thermal ALD of Ir on Ir(211) from Ir(C2H4)2Cp, then O3, then H2, doses: 10 Pa for 2 s then 100 Pa for 10 s then 100 Pa for 10 s, with 5 s purges; a mean-field microkinetic model on r2SCAN+rVV10//rev-vdW-DF2 (worse than guessing on published processes) (remark: this model missed its lab check; every site acts as a step edge in the model; the precursor already loosens a ligand as it lands; the model has no sink for the precursor's carbon, so any that stays limits growth; self-limited growth); net Ir growth per cycle (300 °C): 3.8 atoms/nm²; net Ir growth per cycle (400 °C): 2.2 atoms/nm²
Cl substituting for Ti at the coincidence interface of C54 TiSi2(001) with Si-terminated 3C-SiC(111), substituting for Ti 0.7 Å from the interface plane, one solute atom per 0.59 nm², matched at 3:7 surface cells, rotated by 10.7°, SiC strained by 1.6% and 1%, with a the shortest axis and c the longest; DFT (r2SCAN) (remark: not checked against measurements; an idealized interface, with no sites tried inside the SiC; the two sides sheared, so it depends on the coverage; the solute relaxes over 1 Å off that site); segregation energy from a substitutional site in bulk TiSi2 (negative if bound): -3.63 eV
bare Co(0001) slab, reaction CoCp2 → C10H9Co* + H* (by C-H scission; CoCp2 = bis(cyclopentadienyl)cobalt) at a full inhibitor layer of (dimethylamino)trimethylsilane (bound by SiMe3(NMe2) → SiC5H14N* + ½ H2; 2.0 per nm²), surface cell area 1.47 nm², p = 10 Pa; transition-state theory on optB88-vdW//r2SCAN+rVV10 (remark: not checked against measurements; the inhibitors move aside, over an unknown barrier; with estimated vibrations); log10 of the reaction probability per collision (250 °C): -1.1
excess oxygen atom in a-Ru50Ta50, in one cell, at the highest saddle of the easiest endless path, with nearby atoms Ta 2.01, Ta 2.05, Ru 2.11, Ru 2.29 Å away, without zero-point energy; DFT (r2SCAN) (remark: not checked against measurements; for H in metallic glasses such barriers are mostly above the measured ones; a learned potential made the glass); activation energy of permeation (per atom, from triplet O2 gas): -1.47 eV; activation energy of diffusion: 1.92 eV
cyclo[C(C(C)(CH3))CHCHC(CO)CHCH](ads) on Ru(10-11); r2SCAN+rVV10//rev-vdW-DF2 (remark: the same calculation in rev-vdW-DF2 missed its lab check); formation energy (against CH4(g), H2O(g) and H2(g)): 8.56 eV
an As dangling bond (backed by one Al, one Ga and one In) with added Cl near the interface of Al2O3 on As-terminated In0.5Ga0.5As(001), 0.8 Å into the In0.5Ga0.5As from interface 2, the lower As-terminated (001) face of In0.5Ga0.5As against Al2O3; TASK (remark: one site in one model; one charge is only metastable; a lower structure may be missing; the passivant doesn't stay bonded at the defect; the defect moves or rebonds away from this site; a nearby site is lower; a lower state of another sort isn't counted; the same calculation in HSE06 missed its lab check); transition level above valence band of In0.5Ga0.5As (0/-1): -0.82 eV
the reaction SiH2I2* → SiH2I* + I* on Mo(111); r2SCAN+rVV10//rev-vdW-DF2 (remark: the same calculation in rev-vdW-DF2 missed its lab check; it probably has a faster way to split; no saddle, as the path falls straight to the products; a reactant or product has no intact minimum; further bonds break past the saddle); energy of the proposed path's top above the adsorbed reactant: 0.26 eV; energy of the proposed path's top relative to the gas-phase reactant: -1.11 eV
*Al(CH3)I2 → *Al(CH3)I + *I over Cu(111); harmonic transition-state theory on rev-vdW-DF2 (remark: this method missed its lab check on barriers); log10 of the forward rate constant in s⁻¹ (200 °C): 12.1; log10 of the forward rate constant in s⁻¹ (300 °C): 12.1; log10 of the forward rate constant in s⁻¹ (400 °C): 12.2; log10 of the reaction probability per collision from the gas (300 °C): 0.0
alpha-quartz SiO2, Cr_Si, charge 0, spin 1, about C2 symmetry, nucleus: Si with 4 O at 1.61 to 1.62 Å, 3.13 Å from the atom with the most spin, mean of 2 alike, the lower in isotropic coupling's size of 2 such; DD-PBE0 on HSE06 geometries (remark: the isotropic part lacks core polarization); isotropic ²⁹Si hyperfine coupling a: -3.31 MHz; axial ²⁹Si hyperfine coupling b (A∥ = a + 2b): -0.78 MHz
one F atom replacing one O atom in amorphous In-Ga-Zn oxide (In:Ga:Zn atomic ratio 1:1:4), charge -1, as a fluoride ion, with two electrons trapped near it, with F bonded to Zn at 2.01 Å, Zn at 2.07 Å, In at 2.30 Å; DFT (r2SCAN) (remark: a learned potential made the glass; in a larger cell the conduction band may take its electrons); highest harmonic wavenumber of the defect's atoms, with the host held: 361 cm-1; Bader charge of that F: -0.81 e
gaseous W(CO)4(SMe2)⁻, doublet, anion of: tetracarbonyl(dimethyl sulfide)tungsten; ωB97X-D3(BJ); largest C-W-S angle: 177 degrees
FeSi-type RuSi [P213], interstitial Co; hybrid DFT (HSE06) (remark: an unsure finite-size correction; a lower state may be missing; a charge may not be stable; this method missed its lab check on levels); emission width at 300 K (hole capture at charge 0): 0.21 eV